First-principles data

Na2ZnSe2 in Ibam, no. 72 was studied in r2SCAN meta-GGA, where its cell volume per atom equals 23.6 A^3/atom.
RbCuAsSe3 in P2_1/m, no. 11 was studied in r2SCAN+rVV10, where its shortest Cu–Se distance equals 2.41 angstrom, its shortest As–Se distance equals 2.52 angstrom and its shortest Rb–Se distance equals 3.44 angstrom.
GeO in Pmn2_1, no. 31 was studied in r2SCAN+rVV10, where its energy above the convex hull equals 212 meV per atom, its E_coh per atom equals 4.67 eV/atom and its calculated density equals 4.80 g cm⁻³.
Within r2SCAN+rVV10, C7H8IN in P2_12_12_1, no. 19 is found to have an average electron effective mass of 6.70 m_e.
β-Ba2TiO4 was studied in r2SCAN meta-GGA, where its effective hole mass parallel to b equals 2.4 m_e, its hole effective mass at 23° from the normal to the bc plane equals 2.7 m_e and its hole effective mass at 23° from the c axis equals 12 m_e.
C4H4O4Br2 in C2/c, no. 15 was studied in r2SCAN+rVV10, where its effective electron mass at 13° to the ab-plane normal equals 1.9 m_e, its me* at 13° from a equals 3.1 m_e and its electron effective mass along b equals 11 m_e.
Within HSE06 hybrid DFT, Lu2MgFeO6 in P-1, no. 2 is found to have a calculated bandgap of 2.23 eV.
Y3Mg3PdCuAl in P-6, no. 174 was studied in r2SCAN meta-GGA, where its modulus of the copper nuclear quadrupole coupling e²Qq/h equals 8.12 MHz, its highest Cu NQR frequency equals 4.06 MHz, its principal EFG component Vzz at the Al site equals 1.29 ×10²¹ V/m², its EFG asymmetry (Al) equals 0.00, its modulus of the aluminum nuclear quadrupole coupling e²Qq/h equals 4.58 MHz and its highest Al NQR frequency equals 1.37 MHz.
Within r2SCAN meta-GGA, Ca5Pt2In in I4/mcm, no. 140 is found to have a calculated bandgap of 0.00 eV.
Within r2SCAN meta-GGA, TiMoMn4 in F-43m, no. 216 is found to have a minimum Mn–Mn interatomic distance of 2.45 angstrom, a shortest Mo–Mn distance of 2.88 angstrom and a shortest Ti–Mn distance of 2.88 angstrom.
Within r2SCAN meta-GGA, AgCu2TaS4 in P-42m, no. 111 is found to have a principal EFG component Vzz at the Ag site of -5.11 ×10²¹ V/m², an EFG asymmetry (Ag) of 0.00, a principal EFG component Vzz at the Cu site of -1.33 ×10²¹ V/m², an EFG asymmetry (Cu) of 0.43, a modulus of the copper nuclear quadrupole coupling e²Qq/h of 7.07 MHz and a highest Cu NQR frequency of 3.64 MHz.
C9H11MnN9O2 in C2/c was studied in r2SCAN+rVV10, where its bulk modulus B0 equals 18 GPa.
Within HSE06 hybrid DFT, Pd2Pt2SeS3 in P-4m2, no. 115 is found to have a calculated bandgap of 0.77 eV.
Ni2Pt6Ga in P4_2/mnm, no. 136 was studied in r2SCAN meta-GGA, where its magnetization equals 0.22 T and its spin polarisation P(EF) equals -30 %.
CsKReF6 in P-31c, no. 163 was studied in r2SCAN meta-GGA, where its unsigned on-site spin magnetic moment (Re, w/ SOC) equals 1.46 μ_B and its net spin moment with SOC equals 2.94 μB per formula unit.
Within r2SCAN meta-GGA, V2MoRu5 in Fmm2, no. 42 is found to have a bulk modulus B0 of 277 GPa.
Sr2Ir2GaSn3 in Cm, no. 8 was studied in r2SCAN meta-GGA, where its Sr 4d contribution to N(EF) in states per eV per Sr atom equals 0.39, its Ir 5d contribution to N(EF) in states per eV per Ir atom equals 0.51, its Ga 4s contribution to N(EF) in states per eV per Ga atom equals 0.048, its Ga 4p contribution to N(EF) in states per eV per Ga atom equals 0.34, its Sn 5s contribution to N(EF) in states per eV per Sn atom equals 0.043 and its Sn 5p contribution to N(EF) in states per eV per Sn atom equals 0.39.
C13H13F2NO5 in P-1 was studied in r2SCAN+rVV10, where its cell volume per atom equals 8.9 A^3/atom.
Within r2SCAN meta-GGA, Al5S8 in F-43m, no. 216 is found to have a shortest Al–S distance of 2.29 angstrom.
Within r2SCAN+rVV10, Y6Bi5Te in C2/m, no. 12 is found to have an elastic modulus c44 of 53.0 GPa, an elastic modulus c55 of 53.0 GPa, an elastic modulus c66 of 39.4 GPa, an elastic modulus c15 of -19.3 GPa, an elastic modulus c25 of 19.0 GPa and an elastic modulus c35 of -0.1 GPa.
BaEr2ZnO5 in Pnma, no. 62 was studied in r2SCAN meta-GGA, where its shortest Zn–O distance equals 1.97 angstrom, its shortest Er–O distance equals 2.27 angstrom and its shortest Ba–O distance equals 2.70 angstrom.
Within r2SCAN meta-GGA, PdPt3Zn in P21/m is found to have a bare Drude plasma energy of 3.09 eV, a lowest bare plasma energy over all polarisations of 2.70 eV, a LSPR quality factor −ε′/ε″ (λ = 633 nm) of 0.51, a fraction of incident sunlight absorbed by an opaque specimen of 32 %, a daylight transmittance of a 10 nm film of 21 % and a width of the hyperbolic frequency range of 0.00 eV.
Within r2SCAN+rVV10, BaLaAgSe3 in Pnma is found to have a La 4f-band center vs. VBM (occupied states) of -1.30 eV, a Se 4p orbital occupancy per atom of 5.0 and a Se 4p-band center vs. VBM (occupied states) of -2.16 eV.
Within r2SCAN+SOC, KGaZrCl6 in P4_2nm, no. 102 is found to have a VB spin splitting of 16 meV, a coefficient α of the SOC-induced valence-band spin splitting of 0.25 eV Å and a conduction-band spin splitting of 0.00 meV.